Calculations on ZnCd4S3Se2 [Cm] with HSE03 yield a calculated VBM–CBM gap of 1.6 eV. Calculations on a neutral tellurium-on-antimony antisite in a sheet of BiSnSbTe4 (28-atom simulation cell, with respect to the elemental phases) with LDA (remark: doubtful: it includes the strain energy of another functional's geometry) yield a ΔE_f of 1.1 eV. With PBEsol, we obtain for Ni4YGe [Cmmm] a cell volume per atom of 14 Å3/atom. Calculations on La substituting for Y (site 3 of 3) in Mg4Y5Ag [P4/mmm] (1 in 20) with PBEsol yield a DOS near E_F (about ±0.4 eV) of 1.018 states/eV per atom.